Computed values

Formula  Symmetry  Theory  Remark  Polycrystalline shear wave velocity [km/s]  Debye temperature derived from elastic moduli [K]
MgCd2Zn2HgO6  Cm, No. 8  SevenNet-l3i5 (machine-learned potential)  -  1.983  272.0
BaSrHf2O6  Cmmm  PBEsol+U  -  3.535  484.2
LiCuZr4Sb6  I-42m, No. 121  PET-OMAD-S (machine-learned potential)  -  2.376  283.0
YSc7In4N12  I4mm, No. 107  MACE-MPA-0+D3(BJ) (machine-learned potential)  -  4.646  668.4
ordered SnSe1.5S0.5  R-3m, No. 166  SevenNet-l3i5 (machine-learned potential)  -  1.676  184.3
CaMgCr4O8  F-43m, No. 216  rigid-ion Morse (force field)  not the ground state  3.297  491.9
ordered MgSi0.5Ge0.5O3  R3, No. 146  MACE-MPA-0 (machine-learned potential)  -  4.975  775.0
ordered GaAs0.75P0.25  P-43m, No. 215  GFN1-xTB (tight binding)  -  2.483  287.4
Ga2Al2P3Cl3  C2  PBEsol  -  3.014  369.6
Al6As5P  Cm  PET-OMat-S (machine-learned potential)  -  3.465  402.6
Cs3La2LuS6  C2/m, No. 12  PET-OMat-S (machine-learned potential)  -  2.161  226.7
ZnCd7S2Se2Te4  Pm  PET-OMat-S (machine-learned potential)  -  1.701  180.6
ordered Sr3Al0.5Ga0.5N3  P-6, No. 174  PBE  -  2.885  354.1